Simulation summary

## InGaZnO4 in a low-density amorphous state at 5.24 g/cm³, O atom (bonded to 2 In and 1 Zn; 3.45 Å from the defect) at interstitial H (charge -1; as H on metal; nearest metals Zn at 1.7 Å, Zn at 1.8 Å, In at 3.1 Å, In at 3.4 Å and Zn at 3.7 Å)
r²SCAN results
remark: such values missed their lab check; a learned potential made the glass; the structure isn't a minimum in HSE06; usually not the lowest form at this charge; includes a lasting rearrangement of the glass; the sign means little, as η is near 1
C_Q(¹⁷O): -4.74 MHz
quadrupolar asymmetry parameter ηQ: 0.98

## alpha-quartz SiO2, As dopant on a Si site (As(Si)), charge 0, spin 1/2, about C2 symmetry, nucleus: O with 2 Si at 1.61 to 1.62 Å, 4.17 Å from the atom with the most spin, mean of 2 alike
DD-PBE0 on HSE06 geometries results
remark: this charge is never the stable one
¹⁷O isotropic hyperfine coupling constant: -3.58 MHz
anisotropic ¹⁷O hyperfine coupling constant b (A∥ = a + 2b): -2.40 MHz
¹⁷O quadrupole coupling constant: -5.08 MHz
Voronoi spin population of the atom: 0.012 electrons